Computed values

1. phosphorus triiodide in P6_3: r2SCAN+rVV10 net magnetic moment μ 0.00 μB/atom
2. Pa3Ru3Ga8 in Immm: DFT (r2SCAN) (remark: the magnetic order is undecided) net magnetic moment μ 0.08 μB/atom